GaN/Al₀.₇₅In₀.₂₅N, pseudomorphic on Mg₀.₀₆₂₅Zn₀.₉₃₇₅O(0001) was studied in HSE06 + SOC (remark: this method failed a lab check: barrier for holes), where its valence band offset Ev(GaN) − Ev(In₀.₂₅Al₀.₇₅N) equals 0.387 eV.
Within r²SCAN, the 193Ir Mössbauer spectrum of La8Rh2IrPt (P2/m) is found to have an Ir quadrupole splitting of -4.32 mm/s, an electric field gradient Vzz at Ir of -27.4 ×10²¹ V/m² and an EFG asymmetry parameter η at the Ir site of 0.35.
Ti on Y's site in orthorhombic YF3 (Pnma) (in the growth that favours it most) was studied in r2SCAN with HSE06 band edges (remark: further charges may be stable), where its energy of defect formation with the Fermi level at the gap centre equals 0.92 eV.
MnN₂S₂ (P1̄, No. 2) was studied in r2SCAN+rVV10 shifted to the HSE06 gap, where its coefficient of direct absorption for 589 nm light equals 22 per μm.
Sr2RuIrO6 (R-3) was studied in r²SCAN, where its magnitude of e²qQ/h at the Ru site equals 5.61 MHz, its highest zero-field quadrupole resonance frequency of the Ru nuclei equals 1.68 MHz, its electric field gradient Vzz at Ir equals 0.54 ×10²¹ V/m², its EFG asymmetry parameter η at the Ir site equals 0.00, its magnitude of e²qQ/h at the Ir site equals 10.7 MHz and its highest zero-field quadrupole resonance frequency of the Ir nuclei equals 5.33 MHz.
Within r²SCAN, the 197Au Mössbauer spectrum of LaAu4As (F-43m) is found to have an Au quadrupole splitting of -2.77 mm/s, an electric field gradient Vzz at Au of -26.1 ×10²¹ V/m² and an EFG asymmetry parameter η at the Au site of 0.00.
Within HSE06 + SOC, electrons in Sr5Nb4O15 (P-3c1) is found to have a peak thermoelectric power factor per relaxation time at room temperature of 21 ×10¹⁰ W/(m K² s), a peak thermoelectric power factor per relaxation time at 600 K of 40 ×10¹⁰ W/(m K² s) and a peak thermoelectric power factor per relaxation time at 900 K of 52 ×10¹⁰ W/(m K² s).
a film of a-Al₀.₈P₀.₂O₁.₇ on Si was studied in r²SCAN (remark: a learned potential made the glass; this method failed its lab check), where its volumetric mass density of the gate dielectric equals 2.530 g/cm³ and its optical dielectric constant of the insulator equals 2.348.
Within r2SCAN + SOC, MnAuZn (P6̄2m, No. 189) is found to have a magnetocrystalline anisotropy energy per unit volume of -6.58 MJ/m³ and an E_MCA of -2.0 meV per magnetic atom.
Within r2SCAN + SOC, Sc₂FeAl₈ (P4/mmm, No. 123) is found to have a μ_orb of Fe (spins ∥ c) of 0.036 Bohr magnetons and a local orbital moment on Fe for spin quantisation along the a axis of 0.046 Bohr magnetons.
Pt₆Ga₂B (Fm3̄m, No. 225) was studied in r²SCAN, where its electric field gradient Vzz at Pt equals -10.8 ×10²¹ V/m² and its EFG asymmetry parameter η at the Pt site equals 0.00.
Interstitial O in Ga3O3(PO4) (R3m) was studied in r2SCAN with HSE06 band edges, where its charge-state transition level (+/2+) referenced to the VBM equals 0.57 eV.
Within r2SCAN+U+rVV10, HgMn₃Cl₈ (R3̄m, No. 166) is found to have an electric field gradient Vzz at Hg of 5.14 ×10²¹ V/m², an EFG asymmetry parameter η at the Hg site of 0.00, a magnitude of e²qQ/h at the Hg site of 48.1 MHz and a highest zero-field quadrupole resonance frequency of the Hg nuclei of 24.1 MHz.
Within r2SCAN + SOC, electrons in the conduction band of AuTe₂I (Pmma, No. 51) (remark: The undoped crystal's own electrons and holes change the coefficient by 10 μV/K or more up to 10²⁰ per cm³ at 300 K, up to 10²¹ at 600 K and up to 10²¹ at 900 K, and the second set's often at heavier doping and lower temperature too. Those values, of which some even have their sign reversed, hang on the overlap, and on giving electrons and holes the same relaxation time. r2SCAN can close a real gap. HSE06 gives these bands no gap) is found to have a Seebeck coefficient α for a doping density of 1e+18/cm³ at 600 K of 5 uV/K.
TiPt₂Cu₂ (C2/m, No. 12) was studied in r²SCAN, where its electric field gradient Vzz at Pt equals -13.1 ×10²¹ V/m² and its EFG asymmetry parameter η at the Pt site equals 0.51.
Within HSE06 + SOC, electrons in the conduction band of Ca₃(BO₃)P (P6₃/mmc, No. 194) is found to have a (S²σ/τ)_max at room temperature subject to abs(S) ≥ 100 μV/K of 9.8 ×10¹⁰ W/(m K² s).
Within r2SCAN + SOC, GaGeS (R-3m) (remark: The undoped crystal's own electrons and holes change the coefficient by 10 μV/K or more up to 10¹⁸ per cm³ at 600 K and up to 10¹⁹ at 900 K, and the second set's often at heavier doping and lower temperature too. Those values, of which some even have their sign reversed, hang on the gap, and on giving electrons and holes the same relaxation time. r2SCAN usually makes a gap too narrow. HSE06 gives these bands a gap of 0.67 eV) is found to have a Seebeck coefficient Sa of the undoped material at 600 K of 9 uV/K.
Within r²SCAN, LaPt on amorphous SiO2 (remark: a learned potential made the glass) is found to have a work per unit area to separate the interface without relaxation of 1.618 J m⁻².
V3PtC (R-3m) was studied in r²SCAN, where its lightness (L*) equals 78, its colour parameter a* equals 3, its color parameter b* equals -2 and its C* value in CIELAB color space equals 4.
a Cr₃Re gate on a-SiO₂ was studied in r²SCAN (remark: a learned potential made the glass), where its work per unit area to separate the interface without relaxation equals 1.660 J m⁻².
Within r2SCAN+U+rVV10 shifted to the HSE06 gap, CoW₂Cl₁₀ (Cc, No. 9) is found to have a static refractive index n(0) of 2.27, a high-frequency relative permittivity of 5.16, a n at 589 nm of 2.34, a Δn (long-wavelength limit) of 0.248, a 589 nm birefringence of 0.374 and a direct absorption onset at α = 1 μm⁻¹ of 0.58 eV.
Sc₄FeCu₃ (P4/mmm, No. 123) was studied in r²SCAN, where its average spin moment per Fe atom including induced moments equals 1.16 Bohr magnetons.
Within r2SCAN+rVV10, the 197Au Mössbauer spectrum of YAuSnTe3 (Pnma) is found to have an Au quadrupole splitting of 2.26 mm/s, an electric field gradient Vzz at Au of 20.3 ×10²¹ V/m² and an EFG asymmetry parameter η at the Au site of 0.58.
Within r²SCAN, CuAu₂F₆ (C2/c, No. 15) is found to have a magnitude of e²qQ/h at the Au site of 334 MHz and a highest zero-field quadrupole resonance frequency of the Au nuclei of 182 MHz.